crystal, space group, functional, remark, dimensionless Fröhlich hole–LO-phonon coupling strength, electron Fröhlich coupling constant
Cd2SiAs4, Pnma, DFT-r2SCAN, -, 0.38, 0.32
CuPt-ordered In2AsP, R3m, DFT-r2SCAN, -, 0.22, 0.077
cubic ZnIn2S4, Fd-3m, DFT-r2SCAN, -, 1.8, 0.56
cubic Cd7ZnTe8, "F-43m, no. 216", DFT-r2SCAN, -, 0.71, 0.29
tetragonal RbBC4N4, "I41/a, no. 88", DFT-r2SCAN, "The slope is steeper than 3 meV/K, far beyond any that we have tested, so it's doubtful", 15, 17
orthorhombic HgP2, "Pna21, no. 33", DFT-r2SCAN, -, 0.53, 0.29
Ag2In2Te3S, C2, DFT-r2SCAN, -, 0.40, 0.20
rhombohedral Ca2SeS, "R-3m, no. 166", DFT-r2SCAN, -, 1.8, 1.5